When Sc$_{4}$CuTe$_{2}$ (I4/mcm) is calculated with DFT (PBE), the volume per atom is 23.4 Å³ per atom.